Calculated properties

the gas-phase dissociative ionization e⁻ + GaH3(PH3) → GaH2(PH3)⁺ + H + 2 e⁻ / B2GP-PLYP-D3(BJ)//ωB97X-D3(BJ) (remark: not checked against measurements) / thermodynamic threshold energy at 0 K: 9.21 eV
dissociative ionization of gaseous TaOCl2 into TaOCl + Cl⁺ + 2 e⁻ by electron impact / PBE0-D3(BJ)//ωB97X-D3(BJ) (remark: not checked against measurements; a ground state's spin is unsure; lacks the spin-orbit correction) / thermodynamic threshold energy at 0 K: 18.31 eV
dissociative ionization of gaseous CH3I into CH3 + I⁺ + 2 e⁻ by electron impact / B2GP-PLYP-D3(BJ)//ωB97X-D3(BJ) (remark: this method's mean absolute error is over its lab check's limit) / thermodynamic threshold energy at 0 K: 12.55 eV
gas-phase ion-pair formation e⁻ + AlMeCl → AlMe⁺ + Cl⁻ + e⁻ / CCSD(T)//ωB97X-D3(BJ) (remark: not checked against measurements) / thermodynamic threshold energy at 0 K: 7.88 eV
the gas-phase dissociative ionization e⁻ + SiH3(StBu) → SiH2(StBu) + H⁺ + 2 e⁻ / PBE0-D3(BJ)//ωB97X-D3(BJ) (remark: not checked against measurements) / thermodynamic threshold energy at 0 K: 17.20 eV
GaBr⁻ formation by electron attachment to gas-phase GaBrI with loss of a neutral iodine atom / B2GP-PLYP-D3(BJ)//ωB97X-D3(BJ) (remark: not checked against measurements) / thermodynamic threshold energy at 0 K: 0.72 eV
electron-impact dissociative attachment of CH2F2 gas forming CH2F and F⁻ / CCSD(T)//ωB97X-D3(BJ) (remark: not checked against measurements) / thermodynamic threshold energy at 0 K: 1.73 eV
H-atom loss on electron ionization of gaseous PHBr (products: PBr⁺ + H + 2 e⁻) / r²SCAN-D4//ωB97X-D3(BJ) (remark: not checked against measurements) / thermodynamic threshold energy at 0 K: 12.08 eV
dissociative ionization of gaseous MnI(CO)4 into Mn(CO)4 + I⁺ + 2 e⁻ by electron impact / PBE0-D3(BJ)//ωB97X-D3(BJ) (remark: not checked against measurements; includes a large, rough spin-orbit shift; a ground state's spin is unsure) / thermodynamic threshold energy at 0 K: 13.08 eV
SiH3CHSiH3⁻ formation by electron attachment to gas-phase CH2(SiH3)2 with loss of a neutral hydrogen atom, parent molecule: 1,3-disilapropane / ωB97M-V//ωB97X-D3(BJ) (remark: not checked against measurements) / thermodynamic threshold energy at 0 K: 2.35 eV
the gas-phase dissociative electron attachment e⁻ + Al(NH2)3 → Al(NH2)2 + NH2⁻ / PBE0-D3(BJ)//ωB97X-D3(BJ) (remark: not checked against measurements) / thermodynamic threshold energy at 0 K: 3.84 eV
O-atom loss on electron ionization of gaseous AlOF (products: AlF⁺ + O + 2 e⁻) / CCSD(T)//ωB97X-D3(BJ) (remark: not checked against measurements) / thermodynamic threshold energy at 0 K: 13.81 eV
dissociative ionization of gaseous LaCl2(SH) to LaCl2⁺ + SH + 2e⁻ by electron impact / ωB97M-V//ωB97X-D3(BJ) (remark: not checked against measurements) / thermodynamic threshold energy at 0 K: 9.91 eV
electron-impact dissociative attachment of GeBr3I gas forming GeBr2I and Br⁻ / B2GP-PLYP-D3(BJ)//ωB97X-D3(BJ) (remark: not checked against measurements) / thermodynamic threshold energy at 0 K: -0.22 eV
electron-impact dissociative attachment of HfCl2Br2 gas forming HfClBr2 and Cl⁻ / r²SCAN-D4//ωB97X-D3(BJ) (remark: not checked against measurements) / thermodynamic threshold energy at 0 K: 1.67 eV
the gas-phase ion-pair formation e⁻ + GeH3I → GeH3⁺ + I⁻ + e⁻ / CCSD(T)//ωB97X-D3(BJ) (remark: not checked against measurements) / thermodynamic threshold energy at 0 K: 7.82 eV
gas-phase ion-pair formation e⁻ + SnH2(NMe2)2 → SnH2(NMe2)⁺ + NMe2⁻ + e⁻ / ωB97M-V//ωB97X-D3(BJ) (remark: not checked against measurements) / thermodynamic threshold energy at 0 K: 8.64 eV
the gas-phase dissociative electron attachment e⁻ + IrF(NH2) → Ir(NH2) + F⁻ / CCSD(T)//ωB97X-D3(BJ) (remark: not checked against measurements; a ground state's spin is unsure) / thermodynamic threshold energy at 0 K: 1.41 eV
electron-impact dissociative attachment of SiHF gas forming SiH and F⁻ / ωB97M-V//ωB97X-D3(BJ) (remark: not checked against measurements) / thermodynamic threshold energy at 0 K: 2.88 eV
the gas-phase dissociative electron attachment e⁻ + Si(nPr)(OMe) → Si(OMe)⁻ + nPr / ωB97M-V//ωB97X-D3(BJ) (remark: not checked against measurements) / thermodynamic threshold energy at 0 K: 2.67 eV
dissociative ionization of gaseous As(O)H2 into As(O)H + H⁺ + 2 e⁻ by electron impact / PBE0-D3(BJ)//ωB97X-D3(BJ) (remark: not checked against measurements) / thermodynamic threshold energy at 0 K: 15.42 eV
gas-phase dissociative ionization e⁻ + CuCp(N2) → Cu(N2)⁺ + Cp + 2 e⁻ / PBE0-D3(BJ)//ωB97X-D3(BJ) (remark: not checked against measurements) / thermodynamic threshold energy at 0 K: 10.19 eV
electron-induced heterolysis YCl2(SH) → YCl2⁺ + SH⁻ in the gas phase / PBE0-D3(BJ)//ωB97X-D3(BJ) (remark: not checked against measurements) / thermodynamic threshold energy at 0 K: 8.36 eV
dissociative ionization of gaseous CHClBr2 into CClBr2 + H⁺ + 2 e⁻ by electron impact / r²SCAN-D4//ωB97X-D3(BJ) / thermodynamic threshold energy at 0 K: 17.31 eV